{"compound": "clean anatase-TiO2(101) slab", "system": "F atom (bonded to Xe, and to Ti of the surface) of intact adsorbed XeF2, areal coverage of 0.86 per square nanometer", "method": "r2SCAN on r2SCAN+rVV10 geometries", "remark": "at best metastable, as a reacted form is lower; less sure, as electrons probably drifted into a level that the hole pulls down", "F Bader charge (core-hole state, incl. hole charge) [e]": -0.01, "screening electrons gained by the adsorbate with the core hole (Bader count, which overstates charge transfer)": 0.16}
{"compound": "F-covered Si(100)-p(2×1) with all dimers doubly occupied (one F per dimer Si)", "system": "surface F atom (bonded to Si of the adsorbate; 0.2 Å above the adsorbate-free surface's top heavy atom) beside reacted Si(OEt)4 (split into C6H15FO3Si (with F from the slab, with no bond to the surface) and C2H5O (on Si)), areal coverage of 0.85 per square nanometer", "method": "r2SCAN on r2SCAN+rVV10 geometries", "remark": "other products may be lower", "ground-state Bader charge of F [e]": -0.86, "F Bader charge (core-hole state, incl. hole charge) [e]": -0.04}
{"compound": "clean amorphous Al2O3", "system": "F atom (bonded to W; one of 4 alike) of intact adsorbed WF6, areal coverage of 0.90 per square nanometer", "method": "r2SCAN on r2SCAN+rVV10 geometries", "remark": "one small patch, and a learned potential made the glass; partly dissociated, with a bond stretched by over 18%; at best metastable, as a reacted form is lower", "ground-state Bader charge of F [e]": -0.58, "difference between the highest and lowest initial-state F 1s shifts of like atoms [eV]": 0.73}
{"compound": "Ir(111), with a quarter layer of O in fcc hollows (2×2)", "system": "F atom (bonded to Ta, and to Ir of the surface; one of 2 alike) of intact adsorbed TaF5, coverage 0.98 per nm²", "method": "r2SCAN on r2SCAN+rVV10 geometries", "remark": "a bond of the surface opens", "ground-state Bader charge of F [e]": -0.68, "F Bader charge (core-hole state, incl. hole charge) [e]": -0.03, "screening electrons gained by the adsorbate with the core hole (Bader count, which overstates charge transfer)": 0.40, "difference between the highest and lowest initial-state F 1s shifts of like atoms [eV]": 0.06}
{"compound": "zircon (ZrSiO4)", "system": "F_O-H_i, charge 0, atom: F with 1 Si at 2.12 Å, 2 Zr at 2.19 to 2.25 Å and 7 O at 2.37 to 2.74 Å, part of the defect", "method": "r2SCAN meta-GGA", "ground-state Bader charge of F [e]": -0.81}
{"compound": "bare NiSi(010), in the setting Pnma, whose b is the shortest axis", "system": "F atom (bonded to C; one of 3 alike) of intact adsorbed CF3, coverage 0.89 per nm²", "method": "r2SCAN on r2SCAN+rVV10 geometries", "remark": "the thin slab distorts; the surface is metastable, as it has a lower form; at best metastable, as a reacted form is lower", "ground-state Bader charge of F [e]": -0.68, "F Bader charge (core-hole state, incl. hole charge) [e]": 0.03, "screening electrons gained by the adsorbate with the core hole (Bader count, which overstates charge transfer)": 0.30, "difference between the highest and lowest initial-state F 1s shifts of like atoms [eV]": 0.08}
{"compound": "wurtzite GaN", "space_group": "P63mc", "system": "F on N's site next to In on Ga's site, charge +2, atom: F with 3 Ga at 2.17 to 2.26 Å and 1 In at 2.27 Å, part of the defect", "method": "r2SCAN meta-GGA", "ground-state Bader charge of F [e]": -0.82}
{"compound": "NbC", "space_group": "Fm-3m", "system": "interstitial F (F_i) diffusion, in its equilibrium configuration F kicks out a host C and occupies its site, at the rate-limiting transition state for 3D diffusion, F coordinated by 1 C and 3 Nb, host C displaced off-lattice", "method": "r2SCAN meta-GGA", "F Bader charge [e]": -0.78, "F Bader volume [Å^3]": 7.7}
{"compound": "hydroxylated β-Ga2O3(010) (5.8 terminal OH/nm², 5.8 bridging OH/nm²)", "system": "F atom (in F6Mo; bonded to Mo, and to Ga of the surface; accepting an H bond from O; one of 2 alike) of reacted MoF6 (split into F5MoO (with O from the slab, on Ga) and F (on Ga)), areal coverage of 0.73 per square nanometer", "method": "r2SCAN on r2SCAN+rVV10 geometries", "remark": "other products may be lower", "ground-state Bader charge of F [e]": -0.74, "F Bader charge (core-hole state, incl. hole charge) [e]": -0.04, "screening electrons gained by the adsorbate with the core hole (Bader count, which overstates charge transfer)": 0.17, "difference between the highest and lowest initial-state F 1s shifts of like atoms [eV]": 0.15}
{"compound": "ZrO2(-111) (monoclinic, clean surface)", "system": "F atom (bonded to Si, and to Zr of the surface; F-Si 1.67 Å, F-surface Zr 2.35 Å) of intact adsorbed SiF4, areal coverage of 0.75 per square nanometer", "method": "r2SCAN on r2SCAN+rVV10 geometries", "remark": "at best metastable, as a reacted form is lower", "ground-state Bader charge of F [e]": -0.84, "F Bader charge (core-hole state, incl. hole charge) [e]": -0.04, "screening electrons gained by the adsorbate with the core hole (Bader count, which overstates charge transfer)": 0.16}
{"compound": "fluorinated (-111) surface of monoclinic HfO2 with 18.3 F atoms per nm²", "system": "surface F atom (bonded to Hf; 0.5 Å below the adsorbate-free surface's top heavy atom) beside intact adsorbed MeSH, areal coverage of 0.76 per square nanometer", "method": "r2SCAN on r2SCAN+rVV10 geometries", "remark": "the surface is metastable, as it has a lower form; a bond of the surface opens", "ground-state Bader charge of F [e]": -0.68, "F Bader charge (core-hole state, incl. hole charge) [e]": 0.04}